Computed values

HSEsol gives Sc3ZnAl3Ge2 [P31m] a density of states within about 0.4 eV of the Fermi level of 0.351 states/eV per atom.